Within HSE06 with spin–orbit coupling, Al0.375Ga0.625As/In0.75Al0.25P on GaAs(001) is found to have a CBO (In₀.₇₅Al₀.₂₅P relative to Al₀.₃₇₅Ga₀.₆₂₅As) of -0.124 eV, a VBO (Al₀.₃₇₅Ga₀.₆₂₅As relative to In₀.₇₅Al₀.₂₅P) of 0.314 eV, a calculated band gap of Al₀.₃₇₅Ga₀.₆₂₅As of 1.812 eV and a calculated band gap of In₀.₇₅Al₀.₂₅P of 2.002 eV. cubic GaN(110) covered by InS(010) was studied in r²SCAN+rVV10 with HSE06 band edges, where its VBO (InS relative to GaN) equals 1.40 eV and its CBO (InS relative to GaN) equals 0.29 eV. Within r²SCAN+rVV10, F-43m AgI(110) on Fm-3m HgF2(110) is found to have a separation work of 0.46 J m⁻², a smallest cross-interface atomic separation of 2.35 Å and an interfacial dipole shift of -0.16 eV. the 6H-SiC(0001)–ScB₁₂ interface was studied in r²SCAN with HSE06 band edges (remark: this method failed its lab check), where its n-type barrier height equals 0.52 eV and its p-type barrier height equals 2.38 eV. Within r2SCAN, the 6H-SiC(0001)–CaSi interface is found to have a specific interfacial energy of 1.95 J m⁻². Fm-3m Cu(100) on Pa-3 MgSe2(100) was studied in r²SCAN+rVV10 (remark: this method failed a lab check: work of separation), where its separation work equals 1.50 J m⁻². Within r2SCAN, a Sn/amorphous ZrO₂ stack (remark: a learned potential made the glass) is found to have a work function of the separated electrode of 4.193 eV and an unrelaxed work of separation of 0.521 J m⁻². the Si(110)–Hf₂Si interface, with Se segregated at the interface was studied in r2SCAN, where its specific interfacial energy equals 0.80 J m⁻². Within r2SCAN, untwinned (type-A) NiSi₂(111)/Si(111) heterointerface with As atoms occupying Si sites (1.95×10¹⁴/cm²) (remark: the Fermi level reaches a band edge; an idealized interface; this method failed its lab check) is found to have an electron Schottky barrier height of 0.03 eV and a barrier height for hole injection from the contact of 0.75 eV. Within r2SCAN, a crystalline Re₃Zn/amorphous Al₂O₃ stack (remark: a learned potential made the glass; this method failed its lab check) is found to have a gate electrode EWF of 4.759 eV. a largely disordered Zr₃Au/amorphous ZrO₂ stack, interfacial oxygen 4.5 nm⁻² was studied in r2SCAN (remark: a learned potential made the glass; this method failed its lab check), where its gate electrode EWF equals 3.497 eV. Within r2SCAN, ErAs on BeTe(110) is found to have a specific interfacial energy of -0.21 J m⁻². In0.5Ga0.5As/InAs0.4375P0.5625 on InP(001) was studied in HSE06 with spin–orbit coupling, where its CBO (InAs₀.₄₃₇₅P₀.₅₆₂₅ relative to In₀.₅Ga₀.₅As) equals 0.088 eV, its VBO (In₀.₅Ga₀.₅As relative to InAs₀.₄₃₇₅P₀.₅₆₂₅) equals 0.157 eV, its calculated band gap of In₀.₅Ga₀.₅As equals 0.652 eV and its calculated band gap of InAs₀.₄₃₇₅P₀.₅₆₂₅ equals 0.896 eV. Within r2SCAN, the O-terminated diamond(110)–ScAu interface is found to have a specific interfacial energy of -3.15 J m⁻². the AlP(001)–Nb₃Pt interface was studied in r²SCAN with HSE06 band edges (remark: this method failed its lab check), where its n-type barrier height equals 0.59 eV and its p-type barrier height equals 1.67 eV. Within HSE06 with spin–orbit coupling, In0.1875Ga0.8125As0.375Sb0.625/InAs on GaSb(001) is found to have a CBO (InAs relative to In₀.₁₈₇₅Ga₀.₈₁₂₅As₀.₃₇₅Sb₀.₆₂₅) of -0.470 eV, a VBO (In₀.₁₈₇₅Ga₀.₈₁₂₅As₀.₃₇₅Sb₀.₆₂₅ relative to InAs) of 0.460 eV, a calculated band gap of In₀.₁₈₇₅Ga₀.₈₁₂₅As₀.₃₇₅Sb₀.₆₂₅ of 0.272 eV and a calculated band gap of InAs of 0.263 eV.